First-principles data

| formula | symmetry | system | theory | electron affinity [eV] |
|---|---|---|---|---|
| SrCu₂GeS₄(101̄0) surface | P3₂21 | S-terminated, with Ge beneath, from the bulk band edges | r2SCAN meta-GGA | 3.40 |
| IrGa₃(100) surface | P4₂/mnm | terminated by 2 Ga, with 2 Ga and Ir beneath, from the bulk band edges | HSE06 hybrid DFT | 4.31 |